First-principles data

At the DFT-r2SCAN level, an O atom (bonded to 4 In; to 4 In and 1 Ga without the defect; 2.98 Å from the defect) at interstitial H (charge -1; as a hydroxyl; nearest metals Zn at 2.6 Å, In at 2.7 Å, In at 2.8 Å, In at 3.0 Å and Ga at 3.2 Å) in a-InGaZnO (In:Ga:Zn = 2:2:1) (remark: not checked against measurements; a learned potential made the glass; metals trap two of the electrons, and in HSE06 such forms are almost never as stable as charge +1; includes a lasting rearrangement of the glass; without the cell's charged background, about 0.2 eV higher per unit of positive charge; with the core hole its sign may differ) shows an initial-state O 1s binding-energy shift (relative to its element's mean in the defect-free film) of -0.54 eV and an initial-state O 1s binding-energy shift (relative to the same atom without the defect) of -0.74 eV.
According to DFT-r2SCAN, an O atom (bonded to 1 In, 1 Ga and 2 Zn; 2.79 Å from the defect) at interstitial H (charge -1; as H on metal; nearest metals Zn at 1.7 Å, Zn at 1.7 Å, Zn at 2.4 Å, Zn at 2.5 Å and Zn at 3.0 Å) in amorphous InGaZnO4 (cooled at 270 K/ps) (remark: not checked against measurements; a learned potential made the glass; usually not the lowest form at this charge; without the cell's charged background, about 0.2 eV higher per unit of positive charge; with the core hole its sign may differ) has an initial-state O 1s binding-energy shift (relative to its element's mean in the defect-free film) of 0.38 eV and an initial-state O 1s binding-energy shift (relative to the same atom without the defect) of 0.04 eV.
At the DFT-r2SCAN level, an O atom (bonded to 3 In and 1 Ga; 2.83 Å from the defect) (the higher in shift of 2 such) at an O vacancy holding one H (charge +1; as H on metal; the missing O was bonded to 4 In; nearest metals In at 2.0 Å, In at 2.3 Å, In at 2.6 Å, In at 2.7 Å and Ga at 3.4 Å) in a-InGaZnO (In:Ga:Zn = 10:1:1) (remark: not checked against measurements; a learned potential made the glass; without the cell's charged background, about 0.2 eV higher per unit of positive charge; with the core hole its sign may differ) shows an initial-state O 1s binding-energy shift (relative to its element's mean in the defect-free film) of 0.34 eV and an initial-state O 1s binding-energy shift (relative to the same atom without the defect) of 0.10 eV.
At the DFT-r2SCAN level, an O atom (bonded to 1 In, 1 Ga and 1 Zn; 3.31 Å from the defect) at interstitial H (charge +1; as a hydroxyl; nearest metals Zn at 2.3 Å, In at 2.6 Å, In at 2.8 Å, Ga at 2.8 Å and Zn at 3.3 Å) in a-InGaZnO (In:Ga:Zn = 1:1:2) (remark: not checked against measurements; a learned potential made the glass; without the cell's charged background, about 0.2 eV higher per unit of positive charge; with the core hole its sign may differ) shows an initial-state O 1s binding-energy shift (relative to its element's mean in the defect-free film) of -0.28 eV and an initial-state O 1s binding-energy shift (relative to the same atom without the defect) of 0.14 eV.
At the DFT-r2SCAN level, an O atom (bonded to 1 Ga and 3 Zn; to 1 Ga and 2 Zn without the defect; 3.55 Å from the defect) at an O vacancy (charge +2; the missing O was bonded to 1 In, 1 Ga and 2 Zn; nearest metals Zn at 1.8 Å, In at 2.1 Å, Zn at 2.5 Å, Ga at 2.7 Å and Zn at 3.1 Å) in a-InGaZnO (In:Ga:Zn = 2:1:3) (remark: not checked against measurements; a learned potential made the glass; includes a lasting rearrangement of the glass; without the cell's charged background, about 0.2 eV higher per unit of positive charge; with the core hole its sign may differ) shows an initial-state O 1s binding-energy shift (relative to its element's mean in the defect-free film) of -0.32 eV and an initial-state O 1s binding-energy shift (relative to the same atom without the defect) of 0.23 eV.
At the DFT-r2SCAN level, an O atom (bonded to 3 In; 3.51 Å from the defect) at an O vacancy holding one H (charge +1; as H on metal; the missing O was bonded to 1 In and 2 Ga; nearest metals Ga at 2.1 Å, Ga at 2.5 Å, In at 3.1 Å, Ga at 3.2 Å and Ga at 3.6 Å) in amorphous InGaO_x (In/Ga = 2/1) (remark: not checked against measurements; a learned potential made the glass; without the cell's charged background, about 0.2 eV higher per unit of positive charge; with the core hole its sign may differ) shows an initial-state O 1s binding-energy shift (relative to its element's mean in the defect-free film) of -0.30 eV and an initial-state O 1s binding-energy shift (relative to the same atom without the defect) of 0.26 eV.
According to DFT-r2SCAN, an O atom (bonded to 2 Ga and 1 Zn; 2.85 Å from the defect) at interstitial H (charge -1; as a hydroxyl; nearest metals Zn at 2.4 Å, Zn at 2.6 Å, Zn at 2.6 Å, Ga at 2.7 Å and In at 2.7 Å) in amorphous In-Ga-Zn oxide (In:Ga:Zn = 1:1:4) (remark: not checked against measurements; a learned potential made the glass; the structure isn't a minimum in HSE06; it may ionize in a larger cell; metals trap two of the electrons, and in HSE06 such forms are almost never as stable as charge +1; without the cell's charged background, about 0.2 eV higher per unit of positive charge; with the core hole its sign may differ) has an initial-state O 1s binding-energy shift (relative to its element's mean in the defect-free film) of 0.20 eV and an initial-state O 1s binding-energy shift (relative to the same atom without the defect) of 0.02 eV.
At the DFT-r2SCAN level, an O atom (bonded to 3 In; 3.97 Å from the defect) at interstitial H (charge +1; as a hydroxyl; nearest metals In at 2.7 Å, In at 2.7 Å, In at 2.7 Å, Ga at 3.0 Å and In at 3.3 Å) in amorphous In-Ga oxide (In:Ga = 1:1) (remark: not checked against measurements; a learned potential made the glass; without the cell's charged background, about 0.2 eV higher per unit of positive charge; with the core hole its sign may differ) shows an initial-state O 1s binding-energy shift (relative to its element's mean in the defect-free film) of -0.43 eV and an initial-state O 1s binding-energy shift (relative to the same atom without the defect) of -0.18 eV.
At the DFT-r2SCAN level, an O atom (neighbours Ga at 1.92 Å (which has 4 O), In at 2.07 Å (5 O), In at 2.24 Å (6 O)) in amorphous In-Ga oxide (In:Ga = 3:1) (defect-free, quenched sample 3) (remark: not checked against measurements; a learned potential made the glass) shows an initial-state O 1s binding-energy shift (relative to its element's mean in the defect-free film) of 0.48 eV.
At the DFT-r2SCAN level, an O atom (bonded to 2 In, 1 Ga and 1 Zn; 2.86 Å from the defect) at interstitial H (charge +1; as a hydroxyl; nearest metals Ga at 2.4 Å, In at 2.5 Å, Zn at 2.6 Å, In at 2.6 Å and Zn at 3.0 Å) in a-InGaZnO (In:Ga:Zn = 2:1:1) (remark: not checked against measurements; a learned potential made the glass; without the cell's charged background, about 0.2 eV higher per unit of positive charge; with the core hole its sign may differ) shows an initial-state O 1s binding-energy shift (relative to its element's mean in the defect-free film) of 0.07 eV and an initial-state O 1s binding-energy shift (relative to the same atom without the defect) of 0.05 eV.
At the DFT-r2SCAN level, an O atom (bonded to 3 In and 1 Zn; to 3 In without the defect; 3.58 Å from the defect) at an O vacancy (charge +2; the missing O was bonded to 3 In; nearest metals In at 2.2 Å, In at 2.2 Å, In at 2.8 Å, In at 3.3 Å and In at 3.6 Å) in amorphous In-Zn oxide (In:Zn = 2:1) (remark: not checked against measurements; a learned potential made the glass; includes a lasting rearrangement of the glass; without the cell's charged background, about 0.2 eV higher per unit of positive charge; with the core hole its sign may differ) shows an initial-state O 1s binding-energy shift (relative to its element's mean in the defect-free film) of 0.09 eV and an initial-state O 1s binding-energy shift (relative to the same atom without the defect) of 0.48 eV.
According to DFT-r2SCAN, an O atom (bonded to 1 In and 4 Zn; to 1 In and 3 Zn without the defect; 3.11 Å from the defect) at interstitial H (charge -1; as a hydroxyl; nearest metals Zn at 2.2 Å, In at 2.5 Å, In at 2.7 Å, Ga at 3.3 Å and Ga at 3.3 Å) in a-InGaZnO (In:Ga:Zn = 3:1:2) (remark: not checked against measurements; a learned potential made the glass; the structure isn't a minimum in HSE06; it may ionize in a larger cell; metals trap two of the electrons, and in HSE06 such forms are almost never as stable as charge +1; includes a lasting rearrangement of the glass; without the cell's charged background, about 0.2 eV higher per unit of positive charge; with the core hole its sign may differ) has an initial-state O 1s binding-energy shift (relative to its element's mean in the defect-free film) of 0.27 eV and an initial-state O 1s binding-energy shift (relative to the same atom without the defect) of 0.53 eV.